Calculated properties

- CsCeAgS3 (Cmcm): r²SCAN+rVV10 centre of gravity of the occupied Ce 4f states with respect to the top of the valence band -0.76 eV, S 3p orbital occupancy per atom 4.7, centre of gravity of the occupied S 3p states with respect to the top of the valence band -1.84 eV
- Cu6MgO8 (Fm-3m): DFT (r2SCAN) (remark: metallic, and in good metals electrons carry most of the heat) ratio of bulk modulus to shear modulus 3.76, longitudinal speed of sound 6.43 km s⁻¹, transverse speed of sound 2.85 km s⁻¹, mean acoustic wave velocity 3.22 km s⁻¹, Debye temperature θD 417 K, amorphous limit of the lattice thermal conductivity 1.3 W/m·K